* Bi2Te3 [R-3m], sheet, 1 layer: PBEsol+D3 conduction band minimum below the vacuum level 4.4 eV; vs observed: Bi2Te3 (R-3m): electron affinity = 5.2 eV
* CuO [P4₂/mmc, no. 131], (101)-oriented surface, film 10.2 angstroms in thickness: DFT (PBE) average nearest-neighbour interatomic distance 1.899 Å, vertical distance between the film's topmost and bottommost nuclei 8.768 Å, closest atom–atom distance 1.846 Å
* AlIn [R-3m], Zn substituting for In, 1 in 16: PW91 (remark: doubtful: it includes the strain energy of another functional's geometry) ΔE_sub -0.2 eV
* LaIrSi3 [I4mm], neutral Si vacancy (5-fold site), 45-atom cell, from the pure elements: PET-OMAD-S (machine-learned potential) E_form 2.0 eV